First-principles data

compound, space group, theory, result
HgCu2SiTeS3(010), Cm, r2SCAN, surface formation energy 0.39 J/m^2
PbLa2Te, P4/mmm, r2SCAN+rVV10, compression modulus 54 GPa